Calculated properties

[HSE06 on r2SCAN geometries] amorphous In-Ga-Zn oxide (In:Ga:Zn = 3:1:2), O atom (bonded to 2 In and 2 Zn; 3.76 Å from the defect) at an O vacancy with one H 4.4 Å away (charge -1; as H on metal; the missing O was bonded to 3 In; the metals nearest to the vacant site are In at 1.5 Å, In at 2.2 Å, Ga at 2.5 Å, In at 2.7 Å and In at 3.5 Å) (remark: such values missed their lab check; a learned potential made the glass; it may ionize in a larger cell; metals trap two of the electrons, and in HSE06 such forms are almost never as stable as charge +1; includes a lasting rearrangement of the glass): ¹⁷O quadrupole coupling C_Q (eQV_zz/h) = -2.65 MHz
[LAK on r2SCAN geometries] a-GaZnO (Ga:Zn = 5:1), O atom (neighbours Ga at 1.80 Å (which has 3 O), Ga at 1.90 Å (4 O), Ga at 1.92 Å (5 O); 2.82 Å from the defect) at an O vacancy holding one H (charge +1; as H on metal; the missing O was bonded to 3 Ga; nearest metals Ga at 1.7 Å, Ga at 1.8 Å, Ga at 2.6 Å, Ga at 3.3 Å and Ga at 3.4 Å) (remark: such values missed their lab check; a learned potential made the glass; includes a lasting rearrangement of the glass): ¹⁷O quadrupole coupling C_Q (eQV_zz/h) = 4.04 MHz, asymmetry η_Q of the quadrupole coupling tensor = 0.39
[HSE06 on r2SCAN geometries] amorphous oxide with a metal composition of In:Ga:Zn = 2:1:2, O atom (bonded to 2 In and 2 Zn; 3.87 Å from the defect) at an O vacancy (charge +2; the missing O was bonded to 2 In, 1 Ga and 1 Zn; nearest metals Zn at 2.0 Å, Ga at 2.5 Å, In at 2.6 Å, In at 2.7 Å and Ga at 2.8 Å) (remark: such values missed their lab check; a learned potential made the glass): ¹⁷O quadrupole coupling C_Q (eQV_zz/h) = -3.00 MHz
[HSE06 on r2SCAN geometries] amorphous In-Zn oxide (In:Zn = 5:1), O atom (neighbours In at 2.10 Å (which has 5 O), In at 2.11 Å (6 O), In at 2.19 Å (6 O); 2.38 Å from the defect) at interstitial H (charge -1; as H on metal; nearest metals In at 1.8 Å, In at 2.1 Å, In at 2.8 Å, In at 3.1 Å and In at 3.2 Å) (remark: such values missed their lab check; a learned potential made the glass; usually not the lowest form at this charge): ¹⁷O quadrupole coupling C_Q (eQV_zz/h) = 4.19 MHz, asymmetry η_Q of the quadrupole coupling tensor = 0.68
[HSE06 on r2SCAN geometries] amorphous Ga-Zn oxide (Ga:Zn = 1:1), O atom (of a hydroxyl; neighbours Zn at 2.06 Å (which has 5 O), Zn at 2.08 Å (4 O), Ga at 2.09 Å (5 O); H at 0.974 Å; 0.97 Å from the defect) at interstitial H (charge -1; as a hydroxyl; nearest metals Zn at 2.5 Å, Ga at 2.6 Å, Ga at 2.6 Å, Zn at 2.7 Å and Zn at 2.9 Å) (remark: such values missed their lab check; a learned potential made the glass; metals trap two of the electrons): ¹⁷O quadrupole coupling C_Q (eQV_zz/h) = -5.86 MHz, asymmetry η_Q of the quadrupole coupling tensor = 0.58
[LAK on r2SCAN geometries] amorphous oxide with a metal composition of In:Ga:Zn = 1:3:2, O atom (bonded to 1 In, 1 Ga and 1 Zn at 1.82 to 2.24 Å), sample 6, generated by quenching, no defect introduced (remark: such values missed their lab check; a learned potential made the glass): ¹⁷O quadrupole coupling C_Q (eQV_zz/h) = 2.48 MHz
[LAK on r2SCAN geometries] a-GaZnO (Ga:Zn = 1:5), O atom (bonded to 1 Ga and 2 Zn at 1.83 to 2.00 Å), sample 7, generated by quenching, no defect introduced (remark: such values missed their lab check; a learned potential made the glass): ¹⁷O quadrupole coupling C_Q (eQV_zz/h) = -1.75 MHz
[HSE06 on r2SCAN geometries] glassy In₂O₃, O atom (neighbours In at 2.05 Å (which has 4 O), In at 2.09 Å (5 O), In at 2.10 Å (6 O); 2.91 Å from the defect) at an O vacancy (charge 0; the missing O was bonded to 4 In; nearest metals In at 1.9 Å, In at 2.1 Å, In at 2.3 Å, In at 2.8 Å and In at 3.9 Å) (remark: such values missed their lab check; a learned potential made the glass; the structure isn't a minimum in HSE06; it may ionize in a larger cell; the sign means little, as η is near 1): ¹⁷O quadrupole coupling C_Q (eQV_zz/h) = 4.68 MHz, asymmetry η_Q of the quadrupole coupling tensor = 0.98
[r2SCAN] amorphous In-Zn oxide (In:Zn = 1:3), O atom (bonded to 1 In and 2 Zn; 2.84 Å from the defect) at interstitial H (charge -1; as H on metal; nearest metals Zn at 1.6 Å, Zn at 2.4 Å, Zn at 2.4 Å, Zn at 2.7 Å and Zn at 3.2 Å) (remark: such values missed their lab check; a learned potential made the glass; usually not the lowest form at this charge; includes a lasting rearrangement of the glass): ¹⁷O quadrupole coupling C_Q (eQV_zz/h) = 4.40 MHz, asymmetry η_Q of the quadrupole coupling tensor = 0.80
[r2SCAN] amorphous In-Zn oxide (In:Zn = 2:1), O atom (bonded to 2 In and 2 Zn; to 3 In and 1 Zn without the defect; 1.80 Å from the defect) at an O vacancy (charge 0; the missing O was bonded to 1 In and 3 Zn; nearest metals Zn at 1.9 Å, In at 2.2 Å, Zn at 2.3 Å, Zn at 2.3 Å and In at 3.3 Å) (remark: such values missed their lab check; a learned potential made the glass; includes a lasting rearrangement of the glass): ¹⁷O quadrupole coupling C_Q (eQV_zz/h) = -1.68 MHz, asymmetry η_Q of the quadrupole coupling tensor = 0.82
[HSE06 on r2SCAN geometries] a-InZnO (In:Zn = 1:5), O atom (bonded to 3 In and 1 Zn; 3.24 Å from the defect) at interstitial H (charge +1; as a hydroxyl; nearest metals Zn at 2.4 Å, Zn at 2.4 Å, Zn at 2.6 Å, Zn at 2.6 Å and In at 2.7 Å) (remark: such values missed their lab check; a learned potential made the glass): ¹⁷O quadrupole coupling C_Q (eQV_zz/h) = 1.51 MHz
[LAK on r2SCAN geometries] amorphous oxide with a metal composition of In:Ga:Zn = 3:2:1, O atom (bonded to 3 In and 1 Zn; 2.55 Å from the defect) at an O vacancy holding one H (charge +1; as H on metal; the missing O was bonded to 2 In and 1 Ga; nearest metals In at 1.9 Å, In at 2.1 Å, Ga at 2.7 Å, Ga at 3.1 Å and Ga at 3.4 Å) (remark: such values missed their lab check; a learned potential made the glass; the sign means little, as η is near 1): ¹⁷O quadrupole coupling C_Q (eQV_zz/h) = -2.14 MHz
[r2SCAN with semicore states] amorphous In-Ga-Zn oxide (In:Ga:Zn = 10:1:1), O atom (bonded to 3 In at 2.04 to 2.11 Å), defect-free, quenched sample 5 (remark: such values missed their lab check; a learned potential made the glass): ¹⁷O quadrupole coupling C_Q (eQV_zz/h) = -3.64 MHz
[r2SCAN with semicore states] a-InGaO (In:Ga = 1:1), O atom (bonded to 2 In and 1 Ga at 1.83 to 2.16 Å), sample 5, generated by quenching, no defect introduced (remark: such values missed their lab check; a learned potential made the glass; the sign means little, as η is near 1): ¹⁷O quadrupole coupling C_Q (eQV_zz/h) = 3.64 MHz
[HSE06 on r2SCAN geometries] a-GaZnO (Ga:Zn = 1:2), O atom (bonded to 4 Zn; 2.72 Å from the defect) at interstitial H (charge -1; as H on metal; nearest metals Zn at 1.7 Å, Zn at 1.8 Å, Zn at 2.7 Å, Zn at 3.0 Å and Zn at 3.3 Å) (remark: such values missed their lab check; a learned potential made the glass; usually not the lowest form at this charge; includes a lasting rearrangement of the glass): ¹⁷O quadrupole coupling C_Q (eQV_zz/h) = 2.57 MHz
[LAK on r2SCAN geometries] a-GaZnO (Ga:Zn = 2:1), O atom (bonded to 3 Ga; 3.85 Å from the defect) at interstitial H (charge +1; as a hydroxyl; nearest metals Ga at 2.3 Å, Ga at 2.5 Å, Ga at 2.5 Å, Ga at 2.7 Å and Zn at 2.8 Å) (remark: such values missed their lab check; a learned potential made the glass; includes a lasting rearrangement of the glass): ¹⁷O quadrupole coupling C_Q (eQV_zz/h) = 5.34 MHz